DFT results

According to r2SCAN+rVV10, a neutral Mn vacancy in monoclinic Li2ScMnSe4 in P2/m (calculated in a cell of 32 atoms) has a DOS within ~0.4 eV of E_F of 0.221 states/eV per atom, a spin polarisation in the vicinity of the Fermi level of 46.51 %, a net spin magnetisation per cell of 9.086 μB and a largest single-site spin moment (m_max) of 3.699 μB. At the HSE06 hybrid DFT level, Zn substituting for Fe (site 3 of 4) in Fe7Co5Pd2 in P4/mmm (14.3% Zn) shows a DOS within ~0.4 eV of E_F of 0.262 states/eV per atom, a spin polarisation in the vicinity of the Fermi level of -11.19 %, a net spin magnetisation per cell of 28.99 μB and a largest single-site spin moment (m_max) of 3.553 μB. According to DFT-LDA, monoclinic RuBiAs in P2_1/c has a DOS within ~0.4 eV of E_F of 0.653 states/eV per atom. At the HSE06 hybrid DFT level, a neutral Pt vacancy (site 3 of 3) in orthorhombic Sr2Pt4Al3Si in C222 (calculated in a cell of 30 atoms) shows a DOS within ~0.4 eV of E_F of 0.407 states/eV per atom. According to HISS, a P-on-Se substitution in monoclinic Y6Te3Se2 in C2/m (1 out of 6) has a DOS within ~0.4 eV of E_F of 0.449 states/eV per atom. According to HSE06 hybrid DFT, a neutral N vacancy (site 1 of 2) in trigonal Hf8C3N3S2 in P-3m1 (calculated in a cell of 48 atoms) has a DOS within ~0.4 eV of E_F of 0.272 states/eV per atom. According to HSE06 hybrid DFT, tetragonal Mg4In4Sn in I4/mmm has a DOS within ~0.4 eV of E_F of 0.352 states/eV per atom. According to r2SCAN meta-GGA, a neutral Sn vacancy in Ti5Sn2 in C2/m (28-atom cell) has a DOS within ~0.4 eV of E_F of 1.090 states/eV per atom. According to r2SCAN+rVV10, cubic SrPd4In in F-43m has a DOS within ~0.4 eV of E_F of 0.401 states/eV per atom. At the HSE06 hybrid DFT level, a neutral Ag vacancy (site 2 of 2) in tetragonal Ag3Sn in I4/mmm (calculated in a cell of 32 atoms) (remark: doubtful) shows a DOS within ~0.4 eV of E_F of 0.231 states/eV per atom. According to r2SCAN meta-GGA, a neutral Mn-on-As antisite defect in tetragonal CsMnAs in P4/nmm (calculated in a cell of 24 atoms) (remark: doubtful: this method may have relaxed the cell to another structure than the given one) has a DOS within ~0.4 eV of E_F of 0.324 states/eV per atom. At the WC level, triclinic SnGe11Si4 in P1 shows a DOS within ~0.4 eV of E_F of 0.065 states/eV per atom. At the GFN1-xTB (tight binding) level, monoclinic NaTi5Se8 in C2/m shows a DOS within ~0.4 eV of E_F of 2.388 states/eV per atom. At the DFT (PBEsol) level, a Si-on-In substitution (site 3 of 3) in hexagonal Pt3In2 in P6_3/mmc (1 out of 16) shows a DOS within ~0.4 eV of E_F of 0.222 states/eV per atom. According to r2SCAN meta-GGA, cubic V6AuSi in Pm-3 has a DOS within ~0.4 eV of E_F of 1.018 states/eV per atom, a spin polarisation in the vicinity of the Fermi level of -1.16 % and a largest single-site spin moment (m_max) of 0.420 μB. According to r2SCAN meta-GGA, Fe substituting for Nb in D022 NbAl3 in I4/mmm (1 in 9) has a DOS within ~0.4 eV of E_F of 0.149 states/eV per atom, a spin polarisation in the vicinity of the Fermi level of 17.23 %, a net spin magnetisation per cell of 2.443 μB and a largest single-site spin moment (m_max) of 2.477 μB.